DFT results

formula, case, theory, remark, Bader charge of W (ground state) [e], "Bader charge of W (with the core hole, counting its charge) [e]", range of the initial-state W 4f7/2 shifts over the like atoms (highest less lowest) [eV]
pristine tungsten (110) substrate, "surface W atom (bonded to 10 W, and to C of the adsorbate; 0.1 Å above the adsorbate-free surface's top heavy atom; one of 2 alike) beside reacted CO2 (split into CO (on W) and O (on W)), coverage 0.88 per nm²", r2SCAN on r2SCAN+rVV10 geometries, other products may be lower, 0.31, -0.27, 0.14